DFT results

Within r2SCAN, a film of crystalline Ti3MoC4 on a-HfSiO4, with 7 interfacial O atoms per nm² (remark: a learned potential made the glass; this method failed its lab check) is found to have an effective work function (EWF) of 4.384 eV.
Pd3Ir on amorphous ZrO2 was studied in r2SCAN (remark: a learned potential made the glass; this method failed a lab check: effective work function on HfO₂), where its effective work function (EWF) equals 4.812 eV.
a film of largely disordered Lu on a-HfO2, with 7 interfacial O atoms per nm² was studied in r2SCAN (remark: a learned potential made the glass; this method failed its lab check), where its effective work function (EWF) equals 3.371 eV.
Cd on amorphous HfO2 was studied in r2SCAN (remark: a learned potential made the glass; this method failed a lab check: effective work function on HfO₂), where its effective work function (EWF) equals 3.866 eV.